DFT results

formula & case & functional & remark & segregation energy, E_seg = E(segregated) − E(most stable site in bulk Mo) [eV] \\
\hline
interstitial C solute at the 48.9° asymmetric Σ51 GB, (1 -4 0)/(-10 -2 7), in bcc Mo & site ranked 1 of 123 by stability with a machine-learned interatomic potential (1 = most stable), 0.81 solute atoms/nm² & RPBE & not checked against measurements & -2.38 \\